Calculated properties

A Zn atom (bonded to 4 O; 3.74 Å from the defect) at an O vacancy (charge 0; the missing O was bonded to 1 In and 2 Zn; nearest metals Zn at 1.4 Å, In at 1.7 Å, Zn at 1.8 Å, In at 3.2 Å and Zn at 3.5 Å) in amorphous InGaZnO4 (cooled at 270 K/ps) was studied in r²SCAN (remark: not checked against measurements; a learned potential made the glass; the structure isn't a minimum in HSE06; with the core hole its sign may differ), where its Zn 1s XPS binding energy shift (initial-state approximation) referenced to the mean of all Zn sites in the defect-free film equals -0.18 eV and its initial-state contribution to the Zn 1s binding energy shift, referenced to the same atom with no defect present equals -0.03 eV.